Computed values

| Formula | Symmetry | Theory | Remark | Result |
|---|---|---|---|---|
| Bi2NiHfO6 | P21/c | r²SCAN+U+rVV10 | - | maximum local magnetic moment 1.68 μ_B; energy change from FM to the most stable non-FM ordering -45 meV per magnetic atom |
| NbWS5 | P63mc, #186 | r²SCAN+rVV10 | the magnetic order is undecided | maximum local magnetic moment 0.29 μ_B; saturation magnetization 0.07 T; magnitude of the spin polarization at the Fermi level 47 %; energy change from FM to the most stable non-FM ordering 0.0 meV per magnetic atom |
| BiCuNi2O6 | Pnnm, #58 | r²SCAN+U+rVV10 | - | maximum local magnetic moment 1.62 μ_B; saturation magnetization 0.00 T; energy change from FM to the most stable non-FM ordering -50 meV per magnetic atom |
| Cu7MgRh6O14 | P-1 | r2SCAN meta-GGA | the magnetic order is undecided | maximum local magnetic moment 0.65 μ_B; saturation magnetization 0.04 T; energy change from FM to the most stable non-FM ordering 0.0 meV per magnetic atom |